First-principles data

Ordered W-for-Ru substitution (1 per 16 Ru sites) in elemental ruthenium (space group P6_3/mmc) (Ru15W (P-6m2), uncharged cell, stretched in the [0001] direction with all other strains free to relax) was studied in r2SCAN, where its true stress at 11.9% elongation equals 45.4 GPa, its true stress at 12.5% elongation equals 44.2 GPa, its true stress at 12.8% elongation equals 43.7 GPa, its true stress at 13.1% elongation equals 43.2 GPa, its true stress at 13.4% elongation equals 42.7 GPa and its true stress at 13.8% elongation equals 42.3 GPa.